We ran DFT (PBEsol) on rhombohedral Sc3GaAl4N8 (#166) (remark: doubtful: it includes the strain energy of another functional's geometry) and found that its excess enthalpy over a mechanical mixture of R-3m ScAlN2 and R-3m GaAlN2 is 7.135 meV/atom. We ran PBE0 on monoclinic Sc2GaAl3N6 (#12) (remark: doubtful: it includes the strain energy of another functional's geometry) and found that its excess enthalpy over a mechanical mixture of R-3m ScAlN2 and R-3m GaAlN2 is 5.273 meV/atom.